HSE06 predicts that a neutral Al vacancy in Pt6PdAl [P4/mmm] (32-atom cell, from the pure elements) (remark: doubtful: it includes the strain energy of another functional's geometry) has a defect formation energy of 4.06 eV.
r2SCAN+D3(BJ) gives Zr4Ni3PdBi4 [Fmm2] a ρ_calc of 9.130 g/cm^3, a nearest-neighbor distance averaged over all atoms of 2.631 angstrom, a unit cell dimension a of 6.518 angstrom, a b lattice parameter of 8.243 angstrom, a c of 20.08 angstrom and a mean separation ⟨d⟩ between nickel and its 9 closest neighbors of 2.672 angstrom.
PBEsol predicts that Ge substituting for Ga (site 2 of 3) in U3Ga5 [Cmmm] (20% Ge) has a DOS within ~0.4 eV of EF of 1.557 states/eV per atom.
HSE06+D3 gives TaVSe5 [Pmn21] a V2Se5–Ta2Se5 mixing energy (Pmmn endmembers as reference) of 5.806 meV per atom.
r2SCAN+D3(BJ) gives Sc2RhGa8 [Cmmm, No. 65] a DOS within ~0.4 eV of EF of 0.297 states/eV per atom.
mBEEF predicts that the (10-10) surface of LiInSe2 [R-3m] (7.9 Å film) (remark: doubtful) has a vacuum work function of 5.53 eV.
PBEsol predicts that an Al_{Ga} center in B20 PdGa (1 in 16) has a substitutional energy of -0.48 eV.
HISS predicts that the (110) face of ZrMoO4 [I4_1/amd, No. 141] (7.0 Å film) has a largest atomic spin magnetic moment of 1.380 μB.
r²SCAN gives the (010) face of Ti3VC2N2 [C2/m, No. 12] (4.5 Å film) a vacuum work function of 3.72 eV.
PET-OMat-S+D3(BJ) (machine-learned potential) gives ordered Cd0.5Hg0.25Mg0.125Zn0.125Te [P1, No. 1] a ΔHf of -0.34 eV/atom.
EAM (force field) predicts that NiAl2 [I4/mmm, No. 139] has a mean atomic volume of 14.9 A^3/atom.
PBEsol+DMFT gives a Pt_{Ni} center (next to 10 Ni and 2 Rh) in RhNi7 [Fm-3m, No. 225] (1 in 28) a largest screened d-shell local moment in the paramagnetic phase of 0.428 μB and a largest unscreened (instantaneous) d-shell local moment of 1.220 μB.